Simulation summary

Compound & Space group & Case & Method & Electron affinity χ [eV] \\
\hline
BeZnTe2 & Pmc21 & (010) surface, 14.3 Å film & PBEsol & 3.32 \\